Calculated properties

We ran r2SCAN-D4//PBE0-D3(BJ) on the gas-phase reaction InCl2(StBu) → InCl2 + StBu (remark: not checked against measurements) and found that its bond-breaking enthalpy at 298 K is 269.0 kJ/mol. When wz-AlN:Mg,Si with 12.5% Mg and 12.5% Si as percentages of all cation sites (fully relaxed Al36Mg6Si6N48 supercell, one special quasi-random structure) is calculated with LDA, the c-axis longitudinal speed of sound under open-circuit conditions is 10.62 km s⁻¹. We ran PBEsol on HfO2:Ba (Pca2₁, 3.12% cation-site substitution, 1.56% of O sites vacant for charge balance) (fully relaxed Hf31BaO63 supercell, one special quasi-random structure) (remark: not checked against measurements) and found that its a is 5.249 Å, its lattice constant b is 5.020 Å and its unit-cell dimension along the c axis is 5.069 Å. We ran HSE06 on r2SCAN geometries on an O atom (neighbours Zn at 1.92 Å (which has 4 O), In at 2.20 Å (6 O), In at 2.28 Å (6 O), In at 2.31 Å (6 O); H at 2.24 Å; 2.24 Å from the defect) at interstitial H (charge 0; as H on metal; nearest metals Zn at 1.7 Å, Zn at 1.8 Å, In at 2.3 Å, In at 2.7 Å and Zn at 3.5 Å) in amorphous oxide of In and Zn in the atomic ratio 1:2 (remark: a learned potential made the glass; this form is never the stable one in HSE06) and found that its s contribution to the local spin moment in the PAW sphere is 0.006 electrons and its l = 1 projected spin population in the atom's PAW augmentation sphere is 0.126 electrons.